Computed values

The (110) surface of MgRhIn in F-43m was studied in PBEsol, where its surface energy equals 1.1 J/m².

Cs2NaCrF6 in Fm-3m, cubic was studied in r2SCAN+U, where its calculated band gap equals 4.0 eV.

Within evGW0, WSi2N4 in R-3m, rhombohedral is found to have a calculated band gap of 2.9 eV.

Within r²SCAN, Zr3Ti3BBi2 in P-62m is found to have a mean surface energy of the equilibrium shape of 1.45 J/m², a share of the equilibrium shape on its main form of face of 50 %, a flatness of the equilibrium shape of 1, an elongation of the equilibrium shape of 1.15, a sphericity of the equilibrium shape of 0.94 and a formation energy of a 5 nm particle of -0.257 eV per atom.

Within LDA, TaNiPd2 in I4/mmm, tetragonal is found to have a volume of 14 Å³ per atom.

an orthorhombic YTiO3(100) slab was studied in r²SCAN (remark: on (100), N next to Ti and Y, H to O), where its energy of NH3's fragments side by side in r2SCAN equals -1.25 eV.

a HfZrCN(001) slab in P4/mmm, tetragonal was studied in r²SCAN, where its surface energy equals 1.7 J/m².

CdHfO3 (cadmium hafnate) in R-3, rhombohedral was studied in r²SCAN, where its shear modulus equals 51 GPa and its Young's modulus equals 138 GPa.

Within PBE0, Ba23Sr6CuO30 in P1, triclinic is found to have a volume of 20 Å³ per atom.

Within r²SCAN, OsGa2 in I4/mmm, tetragonal is found to have a formation energy of -0.2 eV per atom.

Within HSE06, Li15MnO7N in Pm, monoclinic is found to have a calculated band gap of 4.4 eV.

Within r²SCAN, a Zr3AlGe2Si3(331) slab in Cmcm, orthorhombic is found to have a work function of 4.2 eV.

Within r2SCAN+U, MoO3 (molybdic anhydride) in I23, cubic is found to have a bulk modulus of 42 GPa.

Within r²SCAN, Sr2Ca4PbSiO2 in I4/mmm, tetragonal is found to have a formation energy of -1.6 eV per atom.

The (11-20) surface of Ca6N2Te3 in R-3c was studied in r2SCAN+rVV10, where its surface energy equals 0.7 J/m².

Within the study of adsorption in BEEF-vdW (on RPBE's structures), a CoTe3(100) slab in P21/c, monoclinic (slab: large) is found to have a spread of the adsorption energy of H over BEEF-vdW's ensemble of 0.07 eV, a spread of the adsorption energy of S over BEEF-vdW's ensemble of 0.14 eV and a spread of the adsorption energy of H less that of S over BEEF-vdW's ensemble of 0.11 eV.